In2VF6 (C2/m), spins antiparallel between neighbouring (010) planes
functional: PBE0
net spin moment: 0.0 Bohr magnetons per atom

PtZn7Ni (Fmm2)
functional: HSE06
theoretical E_gap: 0.0 eV

MgCd3O4 (Cmmm), ordered P2/m structure
functional: LDA
remark: doubtful: it includes the strain energy of another functional's geometry
energy per atom referenced to the Cmmm atomic arrangement: 0.013 meV per atom

C16H20S2 (P-1), pressurized to 2 GPa
functional: r2SCAN+D3(BJ)-ATM
cell volume per atom: 8 Å^3/atom

MnFe3PtNi3 (Imm2), under biaxial strain of -1% in the (001) plane
functional: PBEsol
cell volume per atom: 11 Å^3/atom

LiMgFeO3 (Imm2)
functional: HSE06
theoretical E_gap: 3.4 eV

MnAl2Ge (Cmcm), +3% (010) biaxial strain, out-of-plane dimension fixed
functional: PBEsol
avg. NN distance rNN: 2.528 Å
shortest bond length from Al to its first coordination sphere: 2.648 Å
longest Al bond length in the first coordination shell: 3.031 Å

Hf3ZrO8 (Cm)
functional: B3LYP
theoretical E_gap: 5.2 eV

CaCdPH (P63mc), under biaxial strain of -2% in the (0001) plane
functional: r2SCAN-L
average electron effective mass: 0.50 m_0

Ag3Sn (Fm-3m)
functional: LAK
N(E) within ~0.2 eV of EF: 0.236 states/eV per atom
Fermi velocity averaged over the Fermi surface: 11.53 10⁵ m/s

ScFe5 (P6/mmm), +4.5% shear, axes [1-100] and [11-20]
functional: PBEsol
N(E) within ~0.2 eV of EF: 0.905 states/eV per atom
spin polarisation near the Fermi level: 1.13 %
maximum local spin moment: 1.905 μ_B
strain-induced change in total energy: 7.349 meV per atom
shear stress τ: 4.045 GPa

C2I4O2Pt2 (C2/c), under biaxial strain of -1.6% in the (010) plane
functional: r2SCAN+D3(BJ)
theoretical min. direct gap: 1.904 eV

Ca2ScAuS6 (Fm-3m), on the lattice of Ba2ScAuS6
functional: r²SCAN
avg. NN distance rNN: 2.637 Å
mean Ca-site bond distance (CN = 12): 3.485 Å

Cr4ZrSe8 (P-3m1), keeping the Cr4TiSe8 lattice
functional: r²SCAN
N(E) within ~0.4 eV of EF: 0.300 states/eV per atom
spin polarisation near the Fermi level: 55.43 %
maximum local spin moment: 3.011 μ_B

Co2IrNi2Al5 (Amm2)
functional: r²SCAN
N(E) within ~0.2 eV of EF: 0.489 states/eV per atom

RuCuAl (Imma)
functional: r²SCAN
formation energy from the elements: -0.2 eV per atom